Mg₄CaTe₅ (P6₃/mmc) by r²SCAN+rVV10 → weight loss as tellurium in the first decomposition step 65.8 %